Electrons in ReGaSi in P4/nmm was studied in r2SCAN with spin–orbit coupling (remark: The undoped crystal's own electrons and holes change the coefficient by 10 μV/K or more up to 10¹⁸ per cm³ at 300 K, up to 10¹⁹ at 600 K and up to 10²⁰ at 900 K, and the second set's often at heavier doping and lower temperature too. Those values hang on the gap, and on giving electrons and holes the same relaxation time. HSE06 gives these bands a gap of 0.63 eV), where its maximum power factor per unit relaxation time (PF/τ) for Seebeck magnitudes ≥ 100 μV/K at 300 K equals 17 ×10¹⁰ W/(m K² s).
AuF in P21/m was studied in HSE06 with spin–orbit coupling, where its ni at 300 K equals 3.6e+17 cm^-3, its ni at 600 K equals 9.4e+18 cm^-3 and its ni at 900 K equals 3.7e+19 cm^-3.
Ba3MgTaNbO9 in P3m1 was studied in r²SCAN (remark: signs depend on the cell's orientation), where its piezoelectric strain constant d15 equals 4.4 pC/N, its piezoelectric strain constant d22 equals 1.7 pC/N, its piezoelectric strain constant d31 equals 0.4 pC/N and its piezoelectric strain constant d33 equals 0.4 pC/N.
Sr2VO7P in Cm, no. 8 was studied in r²SCAN, where its elastic stiffness constant C11 equals 153 GPa, its elastic stiffness constant C12 equals 44.0 GPa, its elastic stiffness constant C13 equals 54.3 GPa, its elastic stiffness constant C22 equals 97.2 GPa, its elastic stiffness constant C23 equals 59.7 GPa and its elastic stiffness constant C33 equals 91.4 GPa.
BaMn2O(PO4)2 in C2 (at 300 K) was studied in r2SCAN+U, where its third-order force as a percentage of the second-order force for classical thermal displacements equals 13, its 100 × τ_4ph⁻¹/τ_total⁻¹ for heat-carrying modes equals 13 and its coherences' conductivity κC as a percentage of total lattice thermal conductivity equals 10.
beta-HfF4 was studied in r²SCAN, where its static εr equals 10.8.
Within r2SCAN+rVV10, ZnAl2Te4 in I-4 (at 300 K) is found to have a frequency below which phonons contribute 50% of κL of 35 cm^-1 and a frequency below which phonons contribute 90% of κL of 75 cm^-1.
Zr2Ca2BaO7 in Imm2, no. 44 was studied in r²SCAN, where its vibrational Helmholtz free energy at 50 K equals 56 meV/atom, its vibrational Helmholtz free energy at 100 K equals 54 meV/atom, its vibrational Helmholtz free energy at 200 K equals 43 meV/atom, its vibrational Helmholtz free energy at 298 K equals 23 meV/atom, its vibrational Helmholtz free energy at 600 K equals -76 meV/atom and its vibrational Helmholtz free energy at 1000 K equals -263 meV/atom.
Within HSE06 with spin–orbit coupling, holes in the valence band of TiCu4Se4 in I-42m, no. 121 is found to have a Seebeck coefficient S at T = 600 K and doping concentration 1e+18 cm⁻³ of 720 μV K⁻¹, a Seebeck coefficient S at T = 600 K and doping concentration 1e+19 cm⁻³ of 522 μV K⁻¹, a Seebeck coefficient S at T = 600 K and doping concentration 1e+20 cm⁻³ of 331 μV K⁻¹ and a Seebeck coefficient S at T = 600 K and doping concentration 1e+21 cm⁻³ of 169 μV K⁻¹.
Within r2SCAN+U and HSE06, V2Mn3O8 in Cmce, no. 64 is found to have a high-frequency relative permittivity of 4.64, an ionic dielectric constant of 7.40, a n of 2.15, an optical birefringence of 0.043, a sub-bandgap reflectance of 0.134 and an electronic polarizability of 20.2 Å³ per formula unit.
Within r2SCAN with spin–orbit coupling, holes in Ba3NF3 in P21/m (remark: The undoped crystal's own electrons and holes change the coefficient by 10 μV/K or more up to 10¹⁸ per cm³ at 900 K, and the second set's often at heavier doping and lower temperature too. Those values hang on the gap, and on giving electrons and holes the same relaxation time. r2SCAN usually makes a gap too narrow. HSE06 gives these bands a gap of 2.27 eV) is found to have a Seebeck coefficient S at T = 600 K and doping concentration 1e+18 cm⁻³ of 782 μV K⁻¹, a Seebeck coefficient S at T = 600 K and doping concentration 1e+19 cm⁻³ of 584 μV K⁻¹, a Seebeck coefficient S at T = 600 K and doping concentration 1e+20 cm⁻³ of 386 μV K⁻¹ and a Seebeck coefficient S at T = 600 K and doping concentration 1e+21 cm⁻³ of 187 μV K⁻¹.
SrSe2 in I4/mcm, no. 140 was studied in r2SCAN with spin–orbit coupling (remark: The undoped crystal's own electrons and holes change the coefficient by 10 μV/K or more up to 10¹⁸ per cm³ at 900 K, and the second set's often at heavier doping and lower temperature too. Those values hang on the gap, and on giving electrons and holes the same relaxation time. r2SCAN usually makes a gap too narrow. HSE06 gives these bands a gap of 1.47 eV), where its σaa/τ at zero doping and T = 600 K equals 0.0013 ×10¹⁸ per Ω m s, its σaa/τ at zero doping and T = 900 K equals 0.054 ×10¹⁸ per Ω m s, its intrinsic c-axis conductivity normalised by the relaxation time τ at 600 K equals 0.00020 ×10¹⁸ per Ω m s and its intrinsic c-axis conductivity normalised by the relaxation time τ at 900 K equals 0.0073 ×10¹⁸ per Ω m s.
AgAlTe2 in I-42d (at 300 K) was studied in r2SCAN+rVV10, where its κph equals 1.5 W/(m K), its isotopically pure lattice thermal conductivity equals 1.5 W/(m K), its polycrystalline lattice thermal conductivity (100 nm grain size) equals 0.95 W/(m K), its lattice thermal diffusivity αL equals 1.2 mm²/s, its CV per unit volume equals 1.29 MJ/(m³ K) and its heat-capacity-weighted anharmonic linewidth (% of frequency) equals 2.7.
Holes in the valence band of CdBaPF in P4/nmm, no. 129 was studied in HSE06 with spin–orbit coupling, where its Seebeck coefficient S at T = 900 K and doping concentration 1e+18 cm⁻³ equals 701 μV K⁻¹, its Seebeck coefficient S at T = 900 K and doping concentration 1e+19 cm⁻³ equals 502 μV K⁻¹, its Seebeck coefficient S at T = 900 K and doping concentration 1e+20 cm⁻³ equals 305 μV K⁻¹ and its Seebeck coefficient S at T = 900 K and doping concentration 1e+21 cm⁻³ equals 111 μV K⁻¹.
Within r²SCAN, Zn 2p in Zn6IrCo in Pmm2, no. 25 (reference: zinc, in space group 194) is found to have a binding energy relative to the Fermi level of 1021.56 eV, a core-level shift (CLS) of -0.24 eV, a ΔBE (initial-state contribution) of -0.24 eV and a screening contribution to ΔEB of 0.01 eV.
Within r2SCAN+U, Cr2SiO4 in Fddd, no. 70 (T/K = 300) is found to have a κL along a of 15 W/(m K), a κ_lat (b axis) of 6.7 W/(m K) and a lattice thermal conductivity along the c axis of 21 W/(m K).